Calculated properties

crystal; space group; system; functional; calculated VBM–CBM gap [eV]
CTe2; Pbcn; -0.8% biaxial strain in the (001) plane; DFT (LDA); 1.0
TiZrCN; P4mm; -; DFT-HSE06; 0.0